DFT-HSE06 run on Sn₂TiO₄ (P4₂/mbc), Ta_Ti center, 1/4 substitution finished: calculated gap between filled and empty levels = 0.725 eV, net spin moment of the cell = 1 μB, largest spin moment on one atom = 0.692 μB
r2SCAN+rVV10 run on vysotskite (palladium sulfide) (P4₂/m), Cu_Pd center (site 2 of 3), 1/16 substitution finished: calculated gap between filled and empty levels = 0.000 eV
DD-RSH-CAM run on CaP₂O₄H₄ (C2/c), Cl_O center (2-fold site), 1/16 substitution finished: calculated gap between filled and empty levels = 5.009 eV, net spin moment of the cell = 1 μB, largest spin moment on one atom = 0.307 μB
DD-r2SCANH run on LiH₃Se₂O₆ (P1), neutral Va_H center (site 2 of 3), simulation box of 72 atoms finished: calculated gap between filled and empty levels = 4.001 eV, net spin moment of the cell = 1 μB, largest spin moment on one atom = 0.354 μB
DFT (LDA) run on CuAuF₅ (C2/c) finished: calculated gap between filled and empty levels = 0.000 eV
B1WC run on CsInBr₃ (P1̄), Se_Br center (site 1 of 3), 1/18 substitution finished: calculated gap between filled and empty levels = 1.379 eV, net spin moment of the cell = 1 μB, largest spin moment on one atom = 0.311 μB
r2SCANh run on InAl4P4Sb (R3m), neutral P-on-In antisite, 40-atom cell finished: calculated gap between filled and empty levels = 0.101 eV
DFT-PBEsol run on chalcopyrite silver gallium selenide, Sn_Ag center, 1/8 substitution finished: calculated gap between filled and empty levels = 0.000 eV